Simulation summary

## atomic phosphorus occupying a subsurface interstice of cobalt/silicon-terminated CoSi2(110), P in its lowest-energy position at 2.15–4.3 Å depth, 1.2 atoms nm⁻²
rev-vdW-DF2 results
height of P above the clean surface's top atoms: -3.17 Å
distance from P to the nearest Co: 2.21 Å
distance from P to the nearest Si: 2.23 Å
Bader charge of P: -0.83 e

## subsurface interstitial P under the stepped Ir(211) surface, 1.4 P atoms/nm², most stable site 2.15 to 4.3 Å deep
rev-vdW-DF2 results
remark: metastable, as a structure with a displaced host atom lies over 1 eV lower
height of P above the clean surface's top atoms: -3.60 Å
distance from P to the nearest Ir: 2.19 Å
Bader charge of P: 0.65 e